| Compound | System | Functional | Remark | Result |
|---|---|---|---|---|
| methyl-terminated amorphous SiO₂ with residual OH (2.8 Si-CH₃ and 1.4 OH per nm²), a model of SiOCH | reaction O-[C6H15Si]* + Ru(EtCp)2 → O-Ru(EtCp)* + [C6H15Si]EtCp (Ru(EtCp)2 = bis(ethylcyclopentadienyl)ruthenium) at a full inhibitor layer of (tert-butyl)(dimethylamino)dimethylsilane (bound by SiMe2(tBu)(NMe2) + H* → SiC6H15* + C2H7N; 0.7 per nm²), 1.45 nm² cell, gas at 10 Pa | transition-state theory on rev-vdW-DF2//r²SCAN+rVV10 | not checked against measurements; a structure isn't fully relaxed; from a constrained structure, not a true saddle; one patch of a glass that a learned potential made; the final products' energy is unknown; the slab may have a lower form; with estimated vibrations | lg(r_net / s⁻¹) per site, competing pathways excluded, T = 150 °C -34.0; lg(r_net / s⁻¹) per site, competing pathways excluded, T = 250 °C -27.7; lg(r_net / s⁻¹) per site, competing pathways excluded, T = 350 °C -23.5 |
| a-Si₃N₄ slab terminated by NH₂ (4.3 nm⁻²) and NH (4.3 nm⁻²) | reaction [C4H10O3Si]H* + MoO2Cl2 → [C4H10O3Si]MoO2Cl* + HCl at a full inhibitor layer of butyltrihydroxysilane (bound by Si(nBu)(OH)3 + NH2* → SiC4H11O3* + NH3; 3.4 per nm²), less one molecule per cell,, 1.16 nm² cell, gas at 10 Pa | transition-state theory on r²SCAN+rVV10 | not checked against measurements; its edge-sharing tetrahedra may be unusually reactive; one patch of a glass that a learned potential made; the reference layer relaxed to a lower form; the slab has a lower form; with estimated vibrations | lg(r_net / s⁻¹) per site, competing pathways excluded, T = 250 °C 0.8; lg(r_net / s⁻¹) per site, competing pathways excluded, T = 400 °C 0.4; lg(r_net / s⁻¹) per site, competing pathways excluded, T = 550 °C 0.1 |